Computed values

Task: estimate the GGA-PBEsol result for TaZrMoP3 (R3) (on the lattice of TaNbMoP3).
Answer: calculated band gap 0.00 eV

Task: estimate the HSE06 result for VCo (Pm-3m, no. 221).
Answer: mean atomic volume 12.3 A^3/atom

Q: What does GGA-PBEsol give for Ge5Si2C (Cmm2, no. 35) (at 8 GPa) (remark: without LO-TO splitting)?
A: The ω_max(Γ) is 653 cm^-1.

Q: What does HSE06 give for Zr4B2SbS (P-6m2, no. 187)?
A: The calculated band gap is 0.00 eV.

Q: What does PET-OMat-S+D3(BJ) (machine-learned potential) give for AlScIn2N4 (C2/m, no. 12) (remark: without LO-TO splitting)?
A: The ω_max(Γ) is 615 cm^-1.

Q: What does GGA-PBEsol give for Hf5Si (R32, no. 155)?
A: The mean atomic volume is 20.0 A^3/atom.

Q: What does SevenNet-l3i5 (machine-learned potential) give for SrMgO2 (P4/nmm, no. 129)?
A: The min. optical phonon freq. at Γ (imag. as negative) is 68.15 cm^-1.

Task: estimate the GGA-PBEsol result for PdZn7 (Fm-3m, no. 225).
Answer: formation energy -0.16 eV per atom

Task: estimate the GGA-PBEsol result for YTiAl (P4/nmm, no. 129) (on the lattice of YHfAl).
Answer: resistivity ρ at 300 K 114.4 μΩ-cm

Task: estimate the r²SCAN result for BaCu2Ga (R-3m, no. 166).
Answer: basal-plane ρλ 10.65 10⁻¹⁶ Ω m² and c-axis resistivity scaling figure of merit (ρ_0λ) 53.19 10⁻¹⁶ Ω m²

Q: What does GGA-PBEsol give for MgNi (P4/mmm)?
A: The density of states N(E) averaged over approximately E_F ± 0.2 eV is 0.381 states/eV per atom and the average v_F is 5.919 10⁵ m/s.

Q: What does GGA-PBEsol give for RbTlO2 (R-3m, no. 166)?
A: The bulk modulus B_0 is 80 GPa.

Q: What does HISS give for Ga2AlSb3 (F222)?
A: The mean atomic volume is 23.0 A^3/atom.

Task: estimate the PET-OMAD-S (machine-learned potential) result for Ge9C (R3m, no. 160) (-0.8% uniaxial strain along [0001]).
Answer: mean atomic volume 20.4 A^3/atom

Q: What does PET-MAD-S 1.6 (machine-learned potential) give for CaInAlS4 (Cmcm, no. 63) (remark: without LO-TO splitting)?
A: The ω_max(Γ) is 467 cm^-1.

Q: What does GGA-PBEsol give for LaTiPt2Al (I-4m2, no. 119) (on the lattice of SrTiPt2Al)?
A: The density of states N(E) averaged over approximately E_F ± 0.2 eV is 1.056 states/eV per atom, the direction-averaged Drude plasma frequency is 2.887 eV, the Drude ħω_p (ab-plane component) is 3.340 eV, the c-axis Drude plasma frequency is 1.640 eV, the direction-averaged ρλ is 17.00 10⁻¹⁶ Ω m² and the basal-plane ρλ is 12.97 10⁻¹⁶ Ω m².

Task: estimate the r2SCAN+rVV10 result for ScAuCu (Cmcm, no. 63) (on the lattice of ScNiCu).
Answer: density of states N(E) averaged over approximately E_F ± 0.2 eV 0.454 states/eV per atom

Q: What does r²SCAN give for MgHN (Ama2, no. 40)?
A: The cell parameter a is 5.521 Å, the unit cell dimension b is 4.562 Å, the unit-cell edge length c is 4.524 Å, the density ρ is 2.292 g/cm^3 and the average nearest-neighbor distance is 1.396 Å.

Task: estimate the r2SCAN+SOC result for Ca2LaTaO6 (R-3, no. 148).
Answer: mean atomic volume 14.4 A^3/atom

Task: estimate the WC result for Ga6P2AsSb3 (P3m1, no. 156) (+3.6% uniaxial strain along [0001]).
Answer: calculated band gap 0.00 eV

Q: What does r²SCAN give for LuInOSe2 (P4/nmm, no. 129)?
A: The min. optical phonon freq. at Γ (imag. as negative) is 24.01 cm^-1.

Task: estimate the HSE06 result for NbPt3 (Pm-3m, no. 221).
Answer: density of states N(E) averaged over approximately E_F ± 0.2 eV 1.104 states/eV per atom and average v_F 2.856 10⁵ m/s

Task: estimate the r²SCAN result for LiAg3TiSe3S (R3m, no. 160) (remark: doubtful: the cell and its end members may not have kept one structure).
Answer: ΔH_mix relative to LiAg3TiSe4 (P-43m) and LiAg3TiS4 (P-43m) -0.809 meV per atom

Task: estimate the r²SCAN result for Cd2HgZnSTe3 (Amm2, no. 38).
Answer: mean interatomic distance between mercury and its 4 nearest neighbouring atoms 2.774 Å

Q: What does SevenNet-0 (machine-learned potential) give for PdAuNiSn2 (P3m1, no. 156) (remark: without LO-TO splitting)?
A: The ω_max(Γ) is 179 cm^-1.

Task: estimate the HSE06 result for Cs3Rb2CuSb2 (R-3m, no. 166) (+3% shear strain between [0001] and [11-20]).
Answer: calculated lowest direct bandgap 1.882 eV

Task: estimate the r2SCAN+D3(BJ) result for Sr4Te2BrCl3 (Cm, no. 8).
Answer: mean atomic volume 32.5 A^3/atom

Task: estimate the r²SCAN result for ZrPtCoZn (I-4m2).
Answer: min. optical phonon freq. at Γ (imag. as negative) 139.0 cm^-1

Task: estimate the GGA-PBEsol result for Zr2InAl (P4/mmm) (+0.5% biaxial strain in the (100) plane).
Answer: mean atomic volume 20.1 A^3/atom

Q: What does HSE06 give for LiAuF2 (R-3m, no. 166)?
A: The mean atomic volume is 12.4 A^3/atom.

Task: estimate the HSE06 result for TiAlH6 (R-3, no. 148) (on the lattice of CrAlH6).
Answer: net magnetic moment μ 0.12 μ_B/atom

Task: estimate the HSE06+D3(BJ) result for Eu2CuZn (R3m, no. 160) (remark: without LO-TO splitting).
Answer: ω_max(Γ) 193 cm^-1